First-principles data

According to PBE, Ti2VAl [Fm-3m] has a volume of 15.9 Å³/atom.